With r²SCAN, we obtain for a (111) surface slab of CaSr3 (approximately 14 Å thick) a work function of 2.7 eV.
Calculations on a (100)-oriented TiW surface (Cmmm, #65) (film thickness 9.4 Å) with r2SCAN+SOC yield a work function of 3.8 eV.
With r²SCAN, we obtain for a (10-11)-oriented Sn4As3 surface (R-3m, #166) (film thickness 3.5 Å) a work function of 4.5 eV.
With GGA-PBEsol, we obtain for a (001)-oriented Fe2Mn surface (I4/mmm, #139) (film thickness 5.3 Å) (remark: doubtful) a work function of 4.7 eV.
Calculations on a sheet of W2Mo2Te3Se5 with GGA-PBEsol (remark: doubtful) yield a work function of 4.8 eV.
As measured, the (11-20) surface of Re (P63/mmc) has a work function of 5.08 eV (single crystal, (11-20) face, clean surface, field emission). With r²SCAN, we obtain for the (11-20) surface of hcp Re (P63/mmc) (4.1 Å film) a work function of 4.4 eV.
Calculations on a (110)-oriented Cu2InAl3 surface (Fmm2, #42) (film thickness 6.5 Å) with GGA-PBE yield a work function of 4.2 eV.
With DFT-LDA, we obtain for a (11-20)-oriented L11 CoPt surface (R-3m, #166) (film thickness 9.3 Å) a work function of 4.9 eV.
Calculations on a (111) film of NiSi2 (about 12 Å thick, with Ti for the outermost Si) with GGA-PBE yield a work function of 3.4 eV.
Calculations on a nanosheet of LuNbS6 (Pm, #6) (number of layers: 2) with PBE+D3(BJ) (remark: doubtful) yield a work function of 5.9 eV.
With r²SCAN, we obtain for the (010) surface of Ti2CoCu (P21/m) (4.5 Å film) a work function of 3.7 eV.
With DFT-LDA, we obtain for a (110) film of V (about 11 Å thick) a work function of 5.0 eV.